DFT results

According to rev-vdW-DF2, HCOOH(ads) on Ir(211) with an initial EtCp coverage of 1.6 per nm² (surface cell area 1.82 nm²) has a shortest adsorbate-to-substrate O–Ir bond distance of 2.15 Å, a length of the longest O-C bond within the adsorbed species of 1.30 Å, a d(C–H) in the adsorbate of 1.10 Å and a d(O–H) in the adsorbate of 1.03 Å.